{"compound": "Ga2Zn3Cu6", "space_group": "C2/m, No. 12", "method": "r2SCAN", "width of hyperbolic range [eV]": 0.00, "mean interband ε2 from 800 to 2500 nm": 57}
{"compound": "Ga4IrNiSr2", "space_group": "Amm2, No. 38", "method": "r2SCAN", "states at Fermi level with spin-orbit coupling [per eV per atom]": 0.45}
{"compound": "Ac2CeRb3Te6", "space_group": "C2/m, No. 12", "method": "r²SCAN+rVV10", "mean Bader charge (Rb) [e]": 0.78, "mean Bader charge (Ce) [e]": 1.74, "mean Bader charge (Ac) [e]": 1.92, "mean Bader charge (Te) [e]": -1.32}
{"compound": "FeEu2N3", "space_group": "P-1, No. 2", "method": "HSE06", "calculated band gap [eV]": 0.0}